Computed values

- gas-phase ligand exchange between SiBr4 and SiH2Cl2 to form SiHBr3 and SiHBrCl2: transition-state theory with Eckart tunneling on PBE0-D3(BJ)//ωB97X-D3(BJ) (remark: not checked against measurements) log10 of the rate constant in cm³ molecule⁻¹ s⁻¹ (100 °C, high-pressure limit) -37.4, log10 of the rate constant in cm³ molecule⁻¹ s⁻¹ (200 °C, high-pressure limit) -32.7, log10 of the rate constant in cm³ molecule⁻¹ s⁻¹ (300 °C, high-pressure limit) -29.6, log10 of the rate constant in cm³ molecule⁻¹ s⁻¹ (400 °C, high-pressure limit) -27.4
- gas-phase insertion WH2Cp2 + SiHCl → WH(SiH2Cl)Cp2: transition-state theory with Eckart tunneling on PW6B95-D3(BJ)//ωB97X-D3(BJ) (remark: the same calculation in ωB97M-V missed its lab check on rates; overstated, as the saddle lies below the reactants; may be far slower at low pressure) log10 of the rate constant in cm³ molecule⁻¹ s⁻¹ (100 °C, high-pressure limit) -9.7, log10 of the rate constant in cm³ molecule⁻¹ s⁻¹ (200 °C, high-pressure limit) -10.4, log10 of the rate constant in cm³ molecule⁻¹ s⁻¹ (300 °C, high-pressure limit) -11.0, log10 of the rate constant in cm³ molecule⁻¹ s⁻¹ (400 °C, high-pressure limit) -11.5
- rhombohedral perovskite LaAlO3, F interstitial migration, path: the lowest for long-range travel within one plane, charge +1: r2SCAN (remark: rough, as the host's stress is far from linear; depends on the cell's size; a rival form or path lies close; it may have changed its form; not checked against measurements) migration barrier at -1% strain under uniaxial stress along [100] in the most favourable orientation 2.061 eV, migration barrier at +1% strain under uniaxial stress along [100] in the most favourable orientation 2.022 eV
- a shorted capacitor of polar (Pca21) ZrO2 (001) between Cr(110) electrodes, 8 cation planes thick, bcc Cr strained to fit the film, abrupt single-domain model, polarization counted from cubic fluorite: PBEsol with a finer k-mesh on r2SCAN+rVV10 geometries (remark: the same calculation in r2SCAN+rVV10 missed its lab check; includes any change in the interface's bonding) change in the electron barrier on polarization switching (pointing away from the electrode minus toward it) 0.15 eV
- CrSi2 (P6222, no. 180), C40 structure, in tension along [2-1-10], other stresses relaxed: r2SCAN true tensile stress (at 1% tensile strain) 4.03 GPa, true tensile stress (at 2.5% tensile strain) 9.51 GPa, true tensile stress (at 5% tensile strain) 17.3 GPa, true tensile stress (at 7.5% tensile strain) 23.4 GPa, true tensile stress (at 10% tensile strain) 28.1 GPa, true tensile stress (at 12.5% tensile strain) 31.6 GPa
- amorphous In-Ga-Zn oxide (In:Ga:Zn = 2:1:2), O atom (bonded to 2 Ga and 1 Zn; 2.36 Å from the defect) at an O vacancy (charge +2; the missing O was bonded to 2 In and 1 Ga; nearest metals Ga at 2.0 Å, In at 2.4 Å, In at 2.4 Å, Zn at 3.1 Å and Ga at 3.3 Å): LAK on r2SCAN geometries (remark: such values missed their lab check; a learned potential made the glass) quadrupole coupling C_Q of ¹⁷O 4.74 MHz
- aluminum (111) (clean starting surface, added oxygen coverage 14.5 nm⁻²), recoil ejection of Al from the surface, kick along the outward normal to the Al atom, which has 9 Al-Al and 3 Al-O bonds to the surface and lies 0.72 Å below the highest atom, 0.83 nm² cell at 0 K, one trajectory after a recoil of 10.19 eV: r2SCAN molecular dynamics rise of the Al (at 6.4 fs) 0.54 Å, rise of the Al (at 13.06 fs) 1.08 Å, rise of the Al (at 18.69 fs) 1.53 Å, rise of the Al (at 25.83 fs) 2.06 Å, rise of the Al (at 32.57 fs) 2.51 Å, rise of the Al (at 42.06 fs) 3.04 Å
- F-43m phase of ZnSe with Li-for-Zn substitution at 6.25% of the Zn positions (doping level 1.4×10²¹ cm⁻³), periodic array of neutral dopants, at the undoped r2SCAN lattice, no spin-orbit coupling: LAK on r2SCAN geometries (remark: not checked against measurements) shift of the valence band edge on doping (aligned at the host's cores) 0.079 eV, spectral weight kept by the valence band edge 98 %, share of the valence band edge on Li 0.6 %, shift of the conduction band edge on doping (aligned at the host's cores) 0.207 eV, spectral weight kept by the conduction band edge 96 %, share of the conduction band edge on Li 0.5 %
- gas-phase ligand exchange Pt(CH3)2(cod) + GeH4 ⟶ PtH(CH3)(cod) + GeH3CH3, cod: 1,5-cyclooctadiene: PW6B95-D3(BJ)//ωB97X-D3(BJ) (remark: not checked against measurements) transition-state enthalpy at 298 K (relative to the separated reactants, singlet path, step 1 of 2) 62.2 kJ/mol
- TaAs (I41md, no. 109), free-standing 1.17 nm thick (001) film, 8 atomic layers, unlike faces with the top one Ta-terminated, with 8.4 N atoms/nm² adsorbed in an ordered layer on the top face, 300 K, current along the more conductive in-plane <100> axis: RPBE on rescaled r2SCAN geometries (remark: not checked against measurements) ballistic conductance per width (Fermi level shifted by -0.2 eV) 6.70 G₀/nm, ballistic conductance per width (Fermi level shifted by -0.1 eV) 7.00 G₀/nm, ballistic conductance per width (Fermi level shifted by +0.1 eV) 4.03 G₀/nm, ballistic conductance per width (Fermi level shifted by +0.2 eV) 3.33 G₀/nm
- HfO2(001) (monoclinic, clean surface), surface Hf atom (bonded to 6 O; 0.9 Å below the adsorbate-free surface's top heavy atom) beside reacted iPrOH (split into C3H7O (on Hf) and H (on O)), coverage 0.95 per nm²: PBEsol ΔSCF on r2SCAN+rVV10 geometries (remark: its lab check passed, but had no case like this; the surface is metastable, as it has a lower form; its calibration, in a metal, may not carry over; other products may be lower; less sure for a transition metal in a compound) core-level Hf 4f7/2 binding energy (from the vacuum level of the adsorbate-free surface, calibrated to one measured line) 21.86 eV
- beta-Si3N4, Al-Al pair (Al_Si–Al_Si), in its lowest form at each charge: r2SCAN (remark: the pair may not be bound; not checked against measurements) relaxation volume (charge -2, Fermi level at the valence band top) 9.7 Å³, relaxation volume (charge -2, Fermi level at the conduction band bottom) 5.0 Å³, slope of the formation energy with tensile biaxial strain in the (001) plane (charge -2, Fermi level at the valence band top) -195 meV/%, slope of the formation energy with tensile strain under uniaxial stress along [100] (charge -2, Fermi level at the valence band top, minimum over orientations) -72 meV/%, slope of the formation energy with tensile strain under uniaxial stress along [100] (charge -2, Fermi level at the valence band top, maximum over orientations) -43 meV/%